DFT results

Task: estimate the PBEsol + harmonic transition-state theory on rescaled r2SCAN geometries and vibrations result for C migration by the interstitial mechanism in AuAl2 (Fm-3m) (remark: not checked against measurements).
Answer: log10 diffusivity (m²/s, T = 100 °C) -15.2, log10 diffusivity (m²/s, T = 400 °C) -11.1, log10 diffusivity (m²/s, T = 800 °C) -9.2, diffusion activation energy Q (from the slope of the Arrhenius plot at 400 °C) 0.69 eV and log10 D0 (D0 in m²/s, T = 400 °C) -6.0

Q: What does PBEsol (partly with r2SCAN force constants) + T-matrix and Boltzmann transport give for a Co_Si center in silicon (Si) (charge +1, no free-carrier scattering, 1e20 defects/cm³) (remark: the same calculation in r2SCAN missed its lab check on dopants that give free carriers; from a small supercell, whose images affect the defect strongly; sensitive to a small gap between the defect's levels)?
A: The lattice thermal conductivity κL at room temperature for a boundary mean free path of 20 nm is 11.3 W/mK, the lattice thermal conductivity κL at room temperature for a boundary mean free path of 100 nm is 21.1 W/mK and the lattice thermal conductivity κL at room temperature for a boundary mean free path of 1000 nm is 35.9 W/mK.

Q: What does LDA give for tetragonal (P42/nmc) HfO2 with La on 6.25% of the cation sites and Ta on 6.25% of the cation sites (stress-free, one quasi-random Hf28La2Ta2O64 cell) (remark: not checked against measurements; the tetragonal cell is distorted, and is tetragonal only on average)?
A: The shortest cell edge in the pseudocubic setting is 5.058 Å, the median of the three pseudocubic lattice parameters is 5.065 Å and the longest edge of the pseudocubic cell is 5.124 Å.

Q: What does binary-encounter-Bethe (BEB) theory on Hartree-Fock orbitals with an ωB97M-V threshold give for gaseous SiH2(NMe3) (name: dihydrido(trimethylamine)silicon) (remark: not checked against measurements)?
A: The k_ion (Maxwellian electrons, kBT = 2 eV) is 1.4e-15 m³/s, the k_ion (Maxwellian electrons, kBT = 3 eV) is 6.7e-15 m³/s, the k_ion (Maxwellian electrons, kBT = 5 eV) is 3e-14 m³/s and the k_ion (Maxwellian electrons, kBT = 10 eV) is 1.2e-13 m³/s.

Q: What does rev-vdW-DF2//r2SCAN+rVV10 give for the reaction [C4H7O]* + Mo(CO)6 → [C4H7O]Mo(CO)5* + CO at a full inhibitor layer of butanal (bound by butanal → C4H7O* + ½ H2; 5.9 per nm²), less one molecule per cell, on bare Mo(110) surface (1.54 nm² cell) (remark: not checked against measurements)?
A: The reaction energy to the adsorbed products, relative to the separated reactants is 2.24 eV.

Q: What does r²SCAN give for the B_Ga–Gaᵢ pair in gallium nitride (GaN) (charge +1) (remark: such values missed their lab check)?
A: The ΔEB(N 1s) w.r.t. perfect bulk (initial-state approx., 1 atom, 1.3 Å from defect center) is 1.07 eV, the initial-state chemical shift of the N 1s binding energy with respect to the defect-free host, averaged over 3 atoms located 3.0 Å from the center of the defect is 0.37 eV, the ΔEB(N 1s) w.r.t. perfect bulk (initial-state approx., 1 atom, 3.1 Å from defect center) is 0.62 eV and the initial-state chemical shift of the N 1s binding energy with respect to the defect-free host, averaged over 4 atoms located 3.2 Å from the center of the defect is 0.58 eV.

Task: estimate the harmonic transition-state theory on rev-vdW-DF2 result for the reaction MoO(NH3)Cl4* → MoO(NH2)Cl4* + H* on Mo/N-terminated β-Mo2N(001) (remark: this method missed its lab check on barriers; a much lower path may exist).
Answer: log10 of the rate constant of the forward reaction in s⁻¹ at 200 °C -9.1, log10 of the rate constant of the forward reaction in s⁻¹ at 300 °C -5.6, log10 of the rate constant of the forward reaction in s⁻¹ at 400 °C -3.1 and log10 kb (s⁻¹ per site, unit coverages) at 300 °C -5.5

Q: What does r2SCAN ΔSCF on r2SCAN+rVV10 geometries give for a Si atom (bonded to 2 H and 2 N, and to Co of the surface) of intact adsorbed SiH2(NMe2)2 on clean CoSi₂(111) surface with Si–Co–Si trilayer termination (coverage 0.91 per nm²) (remark: its lab check passed, but had no case like this; partly dissociated, with a bond stretched by over 18%)?
A: The Si 2p3/2 core-level binding energy relative to EF (calibrated against one experimental peak) is 99.90 eV, the silicon 2p3/2 core-electron binding energy shift (ΔCEBE) from the same level in the substrate is 0.51 eV, the Si 2p3/2 XPS shift due to initial-state effects, measured from the substrate's own peak is -0.18 eV and the Si 2p3/2 final-state shift vs. the substrate line is 0.69 eV.

Task: estimate the HSE result for Cl on O's site in amorphous In-Ga-Zn oxide (In:Ga:Zn = 1:3:6) (at an O site originally bonded to Ga at 1.84 Å, Zn at 1.99 Å, Zn at 2.01 Å, Zn at 2.07 Å, Fermi level at the conduction band minimum, against ½Cl2 and ½O2) (remark: a learned potential made the glass; not checked against measurements; one site in one model).
Answer: formation energy of the defect in the +1 charge state 1.88 eV and formation energy of the defect in the -1 charge state 3.14 eV

Task: estimate the harmonic transition-state theory on optB88-vdW//rev-vdW-DF2 result for the surface reaction CHCHCCH_ads → CHCCHC_ads + H_ads on single-crystal Ir(211) (remark: the same calculation in rev-vdW-DF2 missed its lab check on barriers).
Answer: log10 of the rate constant of the forward reaction in s⁻¹ at 200 °C 6.8, log10 of the rate constant of the forward reaction in s⁻¹ at 300 °C 8.0, log10 of the rate constant of the forward reaction in s⁻¹ at 400 °C 8.9 and log10 kb (s⁻¹ per site, unit coverages) at 300 °C 6.8

Q: What does HSE06 on r2SCAN+rVV10 geometries give for antipolar o-Hf₀.₅Zr₀.₅O₂ (Pbca) doped with 6.25 cat.% Nb and with N on 3.12% of the anion sites (stress-free, one quasi-random Hf15Zr15Nb2O62N2 cell) (remark: not checked against measurements)?
A: The highest occupied electronic level measured from that of the polar Pca2_1 structure, with energies lined up at the anions is -0.12 eV and the conduction-band-minimum shift from the polar Pca21 phase's value, anion-aligned is -0.17 eV.

Q: What does GGA-PBEsol give for Er-substituted wurtzite GaN (25% cation-site substitution) (stress-free, one quasi-random Ga36Er12N48 cell, single domain) (remark: not checked against measurements)?
A: The piezoelectric modulus e33 is 1.56 C m⁻², the piezoelectric modulus e31 is -0.58 C m⁻², the piezoelectric modulus e15 is -0.30 C m⁻² and the substrate-clamped piezoelectric coefficient (e31,f) is -1.32 C m⁻².